First-principles data

We ran DFT (r2SCAN) on MnRh6In5 (space group #65) and found that its E_form is -0.52 eV/atom.

When Ga3AlP3As (space group #25) is calculated with DFT (r2SCAN), the E_form is -0.55 eV/atom.

We ran r2SCAN+SOC on BaInBi4 (space group #216) and found that its E_form is -0.29 eV/atom.

When CdHgZn2Te2Se2 (space group #6) is calculated with DFT-PBEsol, the E_form is -0.38 eV/atom.

When U2Pt2In (space group #127) is calculated with DFT-PBEsol (remark: not the ground state), the E_form is -0.40 eV/atom.

When Pt10CdSbSi2 (space group #139) is calculated with rev-vdW-DF2 (remark: doubtful: it includes the strain energy of another functional's geometry), the E_form is -0.43 eV/atom.

We ran DFT-PBEsol on Na6AsBi (space group P-6m2) and found that its E_form is -0.38 eV/atom.

When TiNb3C2P2 (space group #156) is calculated with vdW-DF-cx (remark: doubtful: it includes the strain energy of another functional's geometry), the E_form is -0.98 eV/atom.

We ran MS1 on SrS2O (space group #41) and found that its E_form is -1.23 eV/atom.

We ran DFT-PBEsol on Ag12AlGa5 (space group #189) and found that its E_form is -0.08 eV/atom.

We ran DFT (r2SCAN) on La2RhAs2 (space group #194) and found that its E_form is -1.47 eV/atom.

When La3PAs2 (space group #71) is calculated with WC (remark: doubtful: it includes the strain energy of another functional's geometry), the E_form is -1.57 eV/atom.